First-principles data

Task: estimate the optB88-vdW on rev-vdW-DF2 geometries result for an ordered monolayer of the phosphonic acid C12H24F3O3P (R-PO(OH)2 → RPO3H* + H*, R = 12,12,12-trifluorododecyl, H* on a surface anion) on clean (10-10) facet of AlN (2-molecule cell, 4.32 molecules/nm²) (remark: not checked against measurements; protons moved, so the layer isn't quite the equation's product; the molecules pull a cation off the surface, and may etch it).
Answer: energy change per molecule on reaction of the gas with the uncoated surface (negative if energy is released) -7.18 eV